DFT results

Within r2SCAN ΔSCF on r2SCAN+rVV10 geometries, a surface Zn atom (bonded to 4 O; 1.1 Å below the adsorbate-free surface's top heavy atom) beside the adsorbed product of the step AlMe2* → AlMe* + Me* (earlier: AlMe3 monomer dissociates at its bond to Me) on clean wz-ZnO(101̄0) surface (adsorbate coverage of 0.75 per nm²) (remark: its lab check passed, but had no case like this; the product may have lower forms) is found to have a zinc 2p3/2 core-electron binding energy shift (ΔCEBE) from the same level in the substrate of 0.39 eV, a Zn 2p3/2 CLS in the initial-state approximation, relative to the substrate peak of 0.47 eV and a final-state (screening) contribution to the Zn 2p3/2 binding energy shift from the substrate line of -0.08 eV.